DFT results

| Compound | Space group | Case | Method | Remark | Isotropic hyperfine parameter a for ¹⁷O [MHz] | Uniaxial hyperfine constant b of the oxygen-17 nucleus (A∥ = a + 2b) [MHz] | ¹⁷O quadrupole coupling constant [MHz] | Nuclear quadrupole coupling asymmetry η | Atomic spin population (Voronoi partitioning) [electrons] | s contribution to the site's PAW-sphere spin magnetisation [electrons] |
|---|---|---|---|---|---|---|---|---|---|---|
| IGZO | P2/m, #10 | O–Al complex (Oᵢ–Al_{Zn}), Ga and Zn ordered in rows, charge 0, spin 1/2, about C1 symmetry, nucleus: O with 1 Al at 1.79 Å, 1 Ga at 1.82 Å and 1 O at 2.05 Å, part of the defect and with the most spin | HSE06 | this charge is never the stable one | -62.6 | -87.1 | -8.41 | 0.88 | 0.524 | 0.011 |